HSE06+D3 gives chalcopyrite InGaP2 a total magnetic moment per atom of 0.00 Bohr magnetons per atom.
r²SCAN predicts that Ba3PON3 [P2_13, No. 198] has a total magnetic moment per atom of 0.00 Bohr magnetons per atom.
r²SCAN gives HfNb4Si2Sb [C2/m] a total magnetic moment per atom of 0.00 Bohr magnetons per atom.
r²SCAN predicts that Ti6Ta2Co17Al6Si [Fm-3m, No. 225] has a total magnetic moment per atom of 0.41 Bohr magnetons per atom.
HSE06 predicts that Ga2Te3 [Cc] has a total magnetic moment per atom of 0.00 Bohr magnetons per atom.
r²SCAN gives Zn2TiGe2O8 [Cmc21] a total magnetic moment per atom of 0.00 Bohr magnetons per atom.
r²SCAN gives NdPaO4 (neodymium protactinium oxide) [Fd-3m, No. 227] (remark: 4f moments left out) a total magnetic moment per atom of 0.00 Bohr magnetons per atom.
HSE06 predicts that Mg7Ni4V4O17 [P-1] has a total magnetic moment per atom of 0.00 Bohr magnetons per atom.
PBEsol predicts that ScCo3B2 (scandium cobalt boride) [P6/mmm, No. 191] has a total magnetic moment per atom of 0.00 Bohr magnetons per atom.
HSE06 predicts that Ti3O3N2 [Amm2] has a total magnetic moment per atom of 0.00 Bohr magnetons per atom.
r²SCAN predicts that Ta4WC5 (tantalum tungsten carbide) [I4/m, No. 87] has a total magnetic moment per atom of 0.00 Bohr magnetons per atom.
r2SCAN+rVV10 predicts that Ru4Te7Se [R3, No. 146] has a total magnetic moment per atom of 0.00 Bohr magnetons per atom.
r²SCAN gives V3Cu4 [I4/mmm] a total magnetic moment per atom of 0.00 Bohr magnetons per atom.
r²SCAN predicts that Ti4NbN5 (titanium niobium nitride) [C2/m, No. 12] has a total magnetic moment per atom of 0.00 Bohr magnetons per atom.
HSE06 predicts that Ag2BiIF4 [Pnma, No. 62] has a total magnetic moment per atom of 0.00 Bohr magnetons per atom.
r²SCAN predicts that HfGeBi [P4/nmm, No. 129] has a total magnetic moment per atom of 0.00 Bohr magnetons per atom.
PBEsol predicts that Zr8GeSi7 [Pm, No. 6] has a total magnetic moment per atom of 0.00 Bohr magnetons per atom.
r2SCAN+rVV10 predicts that cadmium phosphorus triselenide (Cd2P2Se6) [R-3, No. 148] has a total magnetic moment per atom of 0.00 Bohr magnetons per atom.
r²SCAN predicts that BaCu2VO5 [P212121] has a total magnetic moment per atom of 0.00 Bohr magnetons per atom.
r2SCAN+U predicts that CuMg6Ni11O18 (copper magnesium nickel oxide) [P1, No. 1] has a total magnetic moment per atom of 0.03 Bohr magnetons per atom.
r²SCAN predicts that LiHf2Ti4C3S6 [C2/m] has a total magnetic moment per atom of 0.00 Bohr magnetons per atom.
r²SCAN gives LaYAl2O6 (lanthanum yttrium aluminum oxide) [P2_1/m, No. 11] a total magnetic moment per atom of 0.00 Bohr magnetons per atom.
r²SCAN predicts that Sc5As3Se2 [P-3m1] has a total magnetic moment per atom of 0.00 Bohr magnetons per atom.
r²SCAN gives Fe3Pt [P4/mmm] a total magnetic moment per atom of 2.25 Bohr magnetons per atom. Experimentally, Fe3Pt (Cu3Au type, Pm-3m) has a saturation moment per atom of 2.24 μB (0 K, ordered state).